crystal & symmetry & case & theory & remark & result \\
\hline
(1 0 0)-oriented ordered Hf0.5Zr0.5Ge surface & Pmmn & slab thickness = 7.9 Å & PBE & - & electronic density of states near the Fermi level (within about 0.2 eV) 0.528 states/eV per atom \\
ReNCl4 & I4 & neutral missing N atom, 24-atom supercell, elemental reference states & PET-OMat-S (machine-learned potential) & doubtful: it includes the strain energy of another functional's geometry & formation energy E_f -0.20 eV \\